{"compound": "a-Ta2O5 slab with 4.7 surface OH per nm²", "system": "bis(acetylacetonato)dioxomolybdenum adsorbed, 1.27 nm² supercell", "method": "transition-state theory on HSE06-D3(BJ)//r2SCAN+rVV10", "remark": "not checked against measurements; one patch of a glass that a learned potential made; the slab has a lower form", "Arrhenius activation energy for molecular desorption (250 °C) [eV]": 2.00, "lg(k_des/s⁻¹), molecular desorption, T = 150 °C": -2.2, "lg(k_des/s⁻¹), molecular desorption, T = 250 °C": 2.3, "lg(k_des/s⁻¹), molecular desorption, T = 350 °C": 5.4, "lg(k_des/s⁻¹), molecular desorption, T = 450 °C": 7.6}
{"compound": "amorphous InGaZnO4", "system": "O atom (bonded to 2 In and 1 Ga; 2.82 Å from the defect) at interstitial H (charge -1; as H on metal; nearest metals Ga at 1.6 Å, Zn at 2.9 Å, Ga at 3.2 Å, In at 3.2 Å and Ga at 3.3 Å)", "method": "LAK on r2SCAN geometries", "remark": "such values missed their lab check; a learned potential made the glass; usually not the lowest form at this charge", "¹⁷O quadrupolar coupling constant C_Q [MHz]": 3.42}
{"compound": "4H-SiC", "space_group": "P63mc", "system": "Au on Si's site, on the 2b site with 4 C neighbours at a mean 1.89 Å", "method": "r²SCAN", "remark": "the spin is unsure", "Au local moment for q = +2 (PAW sphere) [μ_B]": 0.18, "Au local moment for q = +1 (PAW sphere) [μ_B]": 0.36, "Au local moment for q = 0 (PAW sphere) [μ_B]": 0.56, "Au local moment for q = -1 (PAW sphere) [μ_B]": 0.41, "Au local moment for q = -2 (PAW sphere) [μ_B]": 0.22}
{"compound": "a free-standing (-111) film of 6 cation layers cut from monoclinic (P21/c) HfO2", "system": "bare, doped with 2 Lu for Hf and 1 O vacancy per 44 Å² cell, dopants in the second cation layer", "method": "r2SCAN+rVV10", "remark": "not checked against measurements", "solution energy (taking up bixbyite Lu2O3 and giving off monoclinic HfO2) [eV per Lu]": 0.599, "ΔE_vac(doped) − ΔE_vac(undoped) with ΔE_vac taken as dopant-side face minus far face [eV]": -0.17}
{"compound": "single helium atom on a perfect, unsupported monolayer of hexagonal BN", "method": "HSE06-D3(BJ) on r2SCAN+rVV10 geometries", "remark": "r2SCAN+rVV10 missed its lab check on the few such cases measured", "ΔE_ads in the physisorption well (negative when bound) [eV]": -0.020}
{"compound": "surface-fluorinated (-111)-oriented monoclinic HfO2 (fluorine areal density 18.3 nm⁻²)", "system": "surface Hf atom (bonded to 4 O and 3 F; 2.7 Å below the adsorbate-free surface's top heavy atom) beside intact adsorbed SiMe3Cl, at a coverage of 0.76/nm²", "method": "r2SCAN ΔSCF on r2SCAN+rVV10 geometries", "remark": "its lab check passed, but had no case like this; the surface is metastable, as it has a lower form; a bond of the surface opens; less sure for a transition metal in a compound", "XPS chemical shift of Hf 4f7/2 from the substrate component [eV]": 0.75, "Hf 4f7/2 initial-state shift vs. the substrate line [eV]": 0.58, "Hf 4f7/2 final-state shift vs. the substrate line [eV]": 0.17}
{"compound": "beta-Si3N4", "space_group": "P63/m", "system": "vacancy of Si, charge -3, spin 1/2, about Cs symmetry, nucleus: N with 3 Si at 1.73 Å, 2.81 Å from the atom with the most spin", "method": "r2SCAN on HSE06 geometries", "remark": "in a test radical the isotropic part was over 25% off the all-electron value", "isotropic part of the nitrogen-14 hyperfine tensor [MHz]": 1.35, "dipolar hyperfine coupling T of ¹⁴N (A∥ = A_iso + 2T) [MHz]": 0.93}
{"compound": "gas-phase dissociation SbMe2(iPr) → SbMe(iPr) + CH3", "method": "PBE0-D3(BJ)//ωB97X-D3(BJ)", "remark": "not checked against measurements", "0 K bond dissociation energy [eV]": 2.48}